- diamond cubic silicon in Fd-3m, point defect Re_{i}, charge -1, spin 1, about Td symmetry, nucleus: Si with 4 Si at 2.35 to 2.38 Å and 1 Re at 2.71 Å, 2.71 Å from the atom with the most spin, mean of 6 alike: PBEsol on HSE06 geometries (remark: sensitive to the k-mesh; rough, as it's sensitive to the k-mesh; the isotropic part lacks core polarization) ²⁹Si a_iso 3.03 MHz, anisotropic part b of the silicon-29 hyperfine interaction (where A∥ = a + 2b) -0.12 MHz